DFT results

Within PBEsol, the (110) surface of TmCrO4 (I41/amd) (5.0 Å film) is found to have a specific surface energy of 0.63 J/m^2.
The (100) surface of ThRh2B2C (I4/mmm) (7.7 Å film) was studied in r2SCAN, where its specific surface energy equals 2.27 J/m^2.
Within HISS, the (100) face of La4GaSb (C2/c) (film thickness 12.3 Å) (remark: doubtful: it includes the strain energy of another functional's geometry) is found to have a specific surface energy of 1.05 J/m^2.
Within PET-OMat-S (machine-learned potential), the (100) face of AuGa (Pnma) (film thickness 9.1 Å) is found to have a specific surface energy of 0.66 J/m^2.
The (11-20) face of NiSnSb2 (P3m1) (film thickness 4.1 Å) was studied in mBEEF (remark: doubtful: it includes the strain energy of another functional's geometry), where its specific surface energy equals 0.36 J/m^2.
The (110) surface of Sc2AgGa (P4/mmm) (4.7 Å film) was studied in HSE06 (remark: doubtful: it includes the strain energy of another functional's geometry), where its specific surface energy equals 1.23 J/m^2.
The (101) face of Ni2AuSn (I4/mmm) (film thickness 13.2 Å) was studied in r2SCAN, where its specific surface energy equals 1.07 J/m^2.
The (101) surface of Mg4AlSn (P4/mmm) (3.9 Å film) was studied in vdW-DF-C09 (remark: doubtful: it includes the strain energy of another functional's geometry), where its specific surface energy equals 0.78 J/m^2.
The (001) face of RhSbS (P2_13) (film thickness 6.0 Å) was studied in LDA (remark: doubtful: it includes the strain energy of another functional's geometry), where its specific surface energy equals 1.19 J/m^2.
Within PBEsol, the (010) face of CoPd3Ni3 (Imm2) (film thickness 8.9 Å) is found to have a specific surface energy of 2.28 J/m^2.
The (100) surface of YCu2Zn (Pnma) (3.4 Å film) was studied in HSE12+SOC (remark: doubtful: it includes the strain energy of another functional's geometry), where its specific surface energy equals 1.31 J/m^2.
Within r2SCAN, the (100) face of Mg2AgAlS4 (I-42m) (film thickness 11.3 Å) is found to have a specific surface energy of 0.94 J/m^2.
The (11-20) face of FrZnBi (P-6m2) (film thickness 4.7 Å) was studied in r2SCAN, where its specific surface energy equals 0.24 J/m^2.
Measurements on GaP (zinc-blende, F-43m) find a surface energy of 1.9 J/m² ((110) face). Within PET-OMAD-S+D3(BJ) (machine-learned potential), the (11-20) surface of wurtzite GaP (P63mc) (5.7 Å film) is found to have a specific surface energy of 1.13 J/m^2.
The (10-10) face of La3Pt2In3 (P-62m) (film thickness 20.2 Å) was studied in AM05 (remark: doubtful: it includes the strain energy of another functional's geometry), where its specific surface energy equals 1.27 J/m^2.
Within r2SCAN, the (001) face of Ti5Ru6Sb (Immm) (film thickness 6.5 Å) is found to have a specific surface energy of 2.94 J/m^2.
Within HSE06, the (100) face of AgCuIn2Te4 (I-42m) (film thickness 9.5 Å) is found to have a specific surface energy of 0.64 J/m^2.
The (11-20) face of KScS2 (R-3m) (film thickness 3.8 Å) was studied in LDA (remark: doubtful: it includes the strain energy of another functional's geometry), where its specific surface energy equals 0.56 J/m^2.
The (110) surface of MgTiCuIn (P4mm) (4.3 Å film) was studied in PBEsol, where its specific surface energy equals 1.18 J/m^2.
Within PBEsol, the (11-20) face of Zr2B (R3m) (film thickness 9.5 Å) (remark: doubtful: the cells may differ in a second way, such as a distortion that only some of them made, so their differences needn't come from the stated change) is found to have a specific surface energy of 2.22 J/m^2.
The (11-20) face of Sc2Pd3Sn2 (R3m) (film thickness 9.1 Å) was studied in r2SCAN, where its specific surface energy equals 1.28 J/m^2.
The (110) face of Mn2Fe3Pt2Ni3 (P4mm) (film thickness 5.5 Å) was studied in MACE-MPA-0 (machine-learned potential) (remark: not the ground state), where its specific surface energy equals 1.93 J/m^2.
The (100) face of Hf2Zn (I4/mmm) (film thickness 9.6 Å) was studied in HSE06 (remark: doubtful: it includes the strain energy of another functional's geometry), where its specific surface energy equals 2.04 J/m^2.
Within r2SCAN, the (001) surface of Au2Sn (I4/mmm) (12.7 Å film) is found to have a specific surface energy of 0.97 J/m^2.
The (100) face of PtTe5 (Cmmm) (film thickness 8.2 Å) was studied in r2SCAN, where its specific surface energy equals 0.59 J/m^2.
The (001) surface of InSn (Pmmn) (20.1 Å film) was studied in HSE06 (remark: doubtful: it includes the strain energy of another functional's geometry), where its specific surface energy equals 0.33 J/m^2.
The (100) face of CaMgIn (P4/nmm) (film thickness 8.9 Å) was studied in BEEF-vdW, where its specific surface energy equals 0.74 J/m^2.
The (110) face of CaZr4Zn5 (P4/mmm) (film thickness 9.5 Å) was studied in PET-OMat-S (machine-learned potential), where its specific surface energy equals 1.21 J/m^2.
Within mBEEF, the (100) face of V2Sn (I4/mmm) (film thickness 6.5 Å) (remark: doubtful: it includes the strain energy of another functional's geometry) is found to have a specific surface energy of 2.05 J/m^2.
Within r2SCAN, the (11-20) face of dichromium carbide (R-3m) (film thickness 6.9 Å) (remark: doubtful: it includes the strain energy of another functional's geometry) is found to have a specific surface energy of 3.01 J/m^2.
Within HSE12, the (10-10) face of Au2Cu3InSn6 (P-3m1) (film thickness 11.2 Å) (remark: doubtful: it includes the strain energy of another functional's geometry) is found to have a specific surface energy of 0.58 J/m^2.
The (110) face of RhPtCu4 (P4/mmm) (film thickness 7.7 Å) was studied in r2SCAN, where its specific surface energy equals 1.94 J/m^2.